Calculated properties

DFT-PBEsol gives a slab cut parallel to the (001) plane of intermetallic Sr$_5$Sn$_2$ (around 8 angstroms thick, outermost tin swapped out for indium) a density of states within about 0.2 eV of the Fermi energy of 0.993 states/eV per atom.
DFT-PBEsol gives a (100)-oriented surface of gold indium tin antimonide (Au$_4$InSnSb$_2$) (I4/mmm, no. 139) (14.1 Å thick film) (remark: doubtful) a density of states within about 0.2 eV of the Fermi energy of 0.485 states/eV per atom.
DFT-HSE06 predicts that a (110)-oriented surface of MoAs$_2$ (molybdenum diarsenide) (Cmc2$_1$, no. 36) (9.3 Å thick film) has a density of states within about 0.2 eV of the Fermi energy of 0.362 states/eV per atom.
DFT-r2SCAN gives a (11$\bar{2}$0)-oriented surface of barium palladium germanide (Ba$_2$PdGe) (R3m, no. 160) (6.7 Å thick film) a density of states within about 0.2 eV of the Fermi energy of 1.033 states/eV per atom.
DFT-PBEsol gives a (110) film of ScAg8Zn2 (about 8 Å thick (on the ordered crystal's own axes), with Cu for the outermost Ag) a density of states within about 0.2 eV of the Fermi energy of 0.454 states/eV per atom.
DFT (LDA) predicts that the (001) surface of La4YSe5 (I4/m) (11.9 Å film) (remark: doubtful) has a density of states within about 0.2 eV of the Fermi energy of 0.560 states/eV per atom.
DFT-r2SCAN predicts that the NaZr$_2$AsTe$_2$(11$\bar{2}$0) surface (R$\bar{3}$m, no. 166) (7.9 Å thick film) has a density of states within about 0.2 eV of the Fermi energy of 0.427 states/eV per atom.
DFT-PBEsol predicts that the α-polonium(001) surface (9.9 Å thick film) has a density of states within about 0.2 eV of the Fermi energy of 0.698 states/eV per atom.
HSE03 predicts that the (10-10) surface of TiNi2 (P63/mmc) (4.1 Å film) has a density of states within about 0.2 eV of the Fermi energy of 0.983 states/eV per atom.
r²SCAN+D3(BJ) gives a (110)-oriented surface of strontium lanthanum selenide (SrLa$_4$Se$_5$) (I4/mmm, no. 139) (12.1 Å thick film) a density of states within about 0.2 eV of the Fermi energy of 0.551 states/eV per atom.
HISS gives a (100) film of Pd5Au7 (about 13 Å thick ({10-12} on the underlying hexagonal axes), with Ag for the outermost Au) a density of states within about 0.2 eV of the Fermi energy of 0.252 states/eV per atom.
r²SCAN+rVV10 predicts that a (100)-oriented surface of cobalt palladium phosphide (CoPdP) (P4/nmm, no. 129) (8.9 Å thick film) has a density of states within about 0.2 eV of the Fermi energy of 0.503 states/eV per atom.